Computed values

We ran r²SCAN on the H(i)–N(O) pair in hexagonal GeO2 (q = 0, point group C1) and found that its distance H···O (to the nearest acceptor that the defect's H faces) is 2.242 Å, its bond length N-H (at the defect) is 1.022 Å and its net spin moment is 0 μB. We ran rev-vdW-DF2 on cyclo[C(CH3)(O)CHCCHCH]* + O* → cyclo[C(CH3)(O)CHCCCH]* + OH* on Rh(100) (remark: not checked against measurements) and found that its reaction energy (each species adsorbed separately) is 0.09 eV. We ran r²SCAN on r²SCAN+rVV10 geometries on a surface Hf atom (bonded to 6 O, and to F of the adsorbate; 1.1 Å below the adsorbate-free surface's top heavy atom) beside reacted MoF6 (split into F4Mo (on Hf and O) and 2 × F (on Hf)) on clean (001)-oriented monoclinic HfO2 surface (areal coverage of 0.95 per square nanometer) (remark: the surface is metastable, as it has a lower form; other products may be lower) and found that its Bader charge of Hf (ground state) is 2.66 e and its Bader charge of Hf (with the core hole, counting its charge) is 2.82 e. We ran r²SCAN on H interstitial in amorphous In-Sc-O (In:Sc = 5:1) (-1 charge state, H coordinated by three In (1.99, 2.05, 2.17 Å) and 2.52 Å from the closest O) (remark: a learned potential made the glass; this method's wavenumbers just missed their lab check) and found that its highest harmonic wavenumber of H is 1184 cm-1 and its Bader charge of H is -0.50 e. We ran r²SCAN+rVV10//rev-vdW-DF2 on the cleavage of adsorbed SiBr2N(CH3)2 into adsorbed SiBrN(CH3)2 and one Br adatom on the Si-terminated (021) face of TiSi2 in the C49 structure (lattice constants ordered a < c < b) (remark: not checked against measurements) and found that its reaction energy (each species adsorbed separately) is -0.89 eV. We ran ωB97M-V/SMD//B3LYP-D4 with no outer waters on the [Hf(C3H2O4)2(OH)2]²⁻ anion in water (octahedral, singlet, ligand bound by 4 carboxyl O; ligand, in any protonation state: malonate) and found that its lowest Wiberg bond order from Hf to the ligand's carboxyl O is 0.45, its highest Wiberg bond order from Hf to the ligand's carboxyl O is 0.52 and its Wiberg bond order from Hf to hydroxide is 0.83. We ran HSE06 on r²SCAN geometries on a Ga atom (neighbours O at 1.81, 1.88, 1.89, 2.04 and 2.08 Å; nearest metal Ga at 2.87 Å; 4.92 Å from the defect) at an O vacancy holding one H (charge 0; as H on metal; the missing O was bonded to 2 Ga and 1 Zn; nearest metals Ga at 1.7 Å, Ga at 1.9 Å, Zn at 2.3 Å, Zn at 3.0 Å and Zn at 3.3 Å) in amorphous gallium-zinc oxide (1:1 Ga:Zn) (remark: a learned potential made the glass; it may ionize in a larger cell; this form is never the stable one in HSE06) and found that its net s spin on the atom (in its PAW sphere) is 0.008 electrons, its net p spin on the atom (in its PAW sphere) is 0.006 electrons and its net d spin on the atom (in its PAW sphere) is 0.001 electrons. We ran r²SCAN on HSE06 geometries on the Sn(Ga)–Mn(Ga) pair in wurtzite GaN (charge +1, spin 2, about C1 symmetry, nucleus: Ga with 4 N at 1.94 to 1.95 Å, 3.11 Å from the atom with the most spin) and found that its quadrupole coupling eQVzz/h of ⁶⁹Ga is -3.37 MHz and its net spin on the atom (in its Voronoi cell) is 0.012 electrons. When O vacancy near the amorphous ZrO2/amorphous SiO2 interface (depth in a-ZrO2 = 1.2 Å, relative to interface 1) is calculated with TASK (remark: one site in one model; the glass itself may hold the carrier; the defect moves or rebonds away from this site; a lower structure may be missing; the same calculation in HSE06 missed its lab check), the transition level above valence band of amorphous ZrO2 (+2/0) is 4.07 eV. We ran PBEsol on r²SCAN geometries on Cu hopping between interstitial positions in TaN (P-62m) (remark: not checked against measurements) and found that its migration barrier (along [001]) is 2.15 eV, its migration barrier (in all three dimensions) is 2.90 eV, its energy of the true interstitial above the lowest form, where it takes a host atom's site is 0.65 eV and its migration barrier as a true interstitial, never resting on a host atom's site is 1.50 eV. When an interstitial O atom just below the stepped (10-15) surface of ruthenium (least tightly bound of 5 adsorbed O per cell (4.9 per nm²), incorporated at its most favorable site 2.15 to 4.3 Å into the slab, with the others kept on the surface) is calculated with rev-vdW-DF2, the vibrational frequency of O in the fixed host (lowest of three modes) is 598 cm⁻¹, the vibrational frequency of O in the fixed host (middle of three modes) is 613 cm⁻¹ and the vibrational frequency of O in the fixed host (highest of three modes) is 719 cm⁻¹. We ran harmonic transition-state theory on rev-vdW-DF2 on the reaction CH3OH* → CH3O* + H* on Al/Ru-terminated RuAl(110) (remark: this method missed its lab check on barriers) and found that its log10 of the forward rate constant in s⁻¹ (200 °C) is 9.6, its log10 of the forward rate constant in s⁻¹ (300 °C) is 10.2, its log10 of the forward rate constant in s⁻¹ (400 °C) is 10.7, its log10 of the backward rate constant in s⁻¹ (300 °C, per site at unit coverages) is 1.1 and its log10 of the reaction probability per collision from the gas (300 °C) is -0.4. When the Mn(Al) defect in wurtzite AlN (charge +2, spin 1, about C3v symmetry, nucleus: Al with 4 N at 1.86 to 1.98 Å, 3.15 Å from the atom with the most spin, mean of 6 alike) is calculated with DD-PBE0 on HSE06 geometries, the quadrupole coupling eQVzz/h of ²⁷Al is 8.69 MHz and the net spin on the atom (in its Voronoi cell) is 0.006 electrons. When an intermediate in the gas-phase oxidative addition of H2 to RhH(PF3)3 to give RhH3(PF3)3 (singlet, with both the reactant and the product bonds) is calculated with PBE0-D3(BJ)//ωB97X-D3(BJ) (remark: not checked against measurements), the enthalpy at 298 K relative to the separated reactants is -37.4 kJ/mol. When the N(i) defect in rhombohedral BaTiO3 is calculated with HSE (remark: a lower state may be missing; the host's gap is unsure; this method missed its lab check), the transition level above valence band (+3/+2) is 1.58 eV, the transition level below conduction band (+3/+2) is 2.58 eV, the transition level above valence band (+2/0) is 2.06 eV, the transition level below conduction band (+2/0) is 2.10 eV, the transition level above valence band (0/-1) is 2.77 eV and the transition level below conduction band (0/-1) is 1.39 eV. When H3PO4 attack on a Si(OH)3-OSi(OH)2F cluster representing SiO2 with Si–O bond rupture in aqueous medium (microsolvated by 3 extra waters, 1 mol/L etchant, associative route) is calculated with LC-ωPBE-D3(BJ)/SMD//B3LYP-D4 (remark: this method missed its lab check; in ωB97M-V/SMD it lies below a neighboring minimum, so is no barrier from that side), the Gibbs energy of the second transition state relative to the separated reactants (H transfer, 25 °C) is 49.1 kJ/mol.